formula & space group & system & method & remark & result & measured \\
\hline
chalcopyrite silver selenogallate & - & sheared by +1.12% between the [001] and [110] axes & r2SCAN meta-GGA & - & onset of strong absorption (10 per μm) 2.268 eV; reflectance at 589 nm 27.42 %; refractive index at 589 nm 3.155; extinction coefficient at 589 nm 0.351; refractive index at 193 nm 2.210; extinction coefficient at 193 nm 1.850 & unstrained AgGaSe2 (chalcopyrite, I-42d): refractive index = 2.57 \\
C2 Cr2 Mo1 Ta1 & Pm & - & DFT (PBEsol) & - & elastic Debye temperature 573.2 K & - \\
Fe1 Mn3 Ni3 & R3m & uniaxial strain ∥ [0001]: +1.6% & DFT (PBEsol) & - & density of states within about 0.2 eV of the Fermi level 1.539 states/eV per atom; energy relative to the unstrained cell 3.769 meV/atom; uniaxial stress, positive in tension 7.115 GPa & - \\
Pb1 Sn4 & P-3m1 & - & MACE-MPA-0 (machine-learned potential) & - & volume 28 Å³/atom & - \\
Pb4SnSe2Te3 & Imm2 & +4.5% biaxial strain in the (010) plane & WC & - & hole mass (harmonic mean over directions) 0.194 m_e & - \\
In3 N7 Sc4 & I4/mmm & under 6 GPa & HSE06 hybrid DFT & - & theoretical band gap 1.5 eV & - \\
RhNiCu2Al4 & Imma & - & r2SCAN meta-GGA & - & volume 13 Å³/atom & - \\
Cd1 Pd7 & Fm-3m & (110)-plane biaxial strain: -2.4% & DFT (PBEsol) & - & density of states within about 0.2 eV of the Fermi level 1.343 states/eV per atom; energy relative to the unstrained cell 13.52 meV/atom; mean in-plane stress, positive in tension -6.101 GPa & - \\
C20H8S2 & P21/c & under 4.5 GPa & DD-r2SCANH & - & theoretical smallest direct gap 2.908 eV & - \\
Ag3 Au2 Co1 Sn8 & Pm & - & PET-OMat-S (machine-learned potential) & without LO-TO splitting & highest zone-center phonon 188 cm-1 & - \\
Mo1 Ti2 V3 & R-3m & - & r2SCAN meta-GGA & - & volume 15 Å³/atom & - \\
CZGeS (Cu2ZnGeS4) & Aem2 & - & PET-MAD-S 1.6 (machine-learned potential) & - & bulk modulus 75 GPa & - \\
Co1 Cu1 Pd1 & Imm2 & - & EAM (force field) & without LO-TO splitting & highest zone-center phonon 234 cm-1 & - \\
Al2 Co1 Cu3 Hf2 & P3m1 & uniaxial strain ∥ [11-20]: -0.8% & MACE-MPA-0 (machine-learned potential) & - & volume 15 Å³/atom & - \\
B1 C1 Co1 Sc1 & Pmc21 & - & v2-sregTM & - & density of states within about 0.4 eV of the Fermi level 0.594 states/eV per atom & - \\
Mo2GaC MAX phase & P63/mmc & -2.4% [0001] uniaxial strain, lateral dimensions fixed & LDA (VWN) & - & density of states within about 0.2 eV of the Fermi level 0.558 states/eV per atom & - \\
Li2WS4 & I-42m & - & r2SCAN+rVV10 & - & lattice constant a 6.035 Å; lattice constant c 9.255 Å; density 3.211 g/cm³; mean distance to the nearest neighbour 2.278 Å & - \\
Co1 Nb1 Si2 Zr1 & I-4m2 & - & WC & - & density of states within about 0.2 eV of the Fermi level 0.725 states/eV per atom; spin polarisation near the Fermi level -6.46 %; largest spin moment on one atom 1.080 μB & - \\
Co1 Fe1 Ta1 Ti1 & F-43m & (001)-plane biaxial strain: -3% & DFT (PBEsol) & - & volume 13 Å³/atom & - \\
Ir3 La2 Pd4 & Fmmm & - & HSE06 hybrid DFT & - & theoretical band gap 0.0 eV & - \\
C12H16ZnN2S8 & C2/m & - & DFT-LDA & doubtful & hole mass (harmonic mean over directions) 2.076 m_e & - \\
Al1 Cd1 Mg6 & P4/mmm & - & LAK & - & volume 21 Å³/atom & - \\
Cu3Au-type ZrIr3 & - & under 2 GPa & HISS+SOC & - & elastic constant C44 250.4 GPa; Poisson's ratio (Hill average) 0.242; longitudinal speed of sound in a polycrystal 5.655 km/s; transverse speed of sound in a polycrystal 3.298 km/s; elastic Debye temperature 441.0 K & - \\
As1 Mg2 Na2 P1 & P-4m2 & constrained to the Na2Cd2AsP lattice & HSEsol & - & theoretical smallest direct gap 1.797 eV & - \\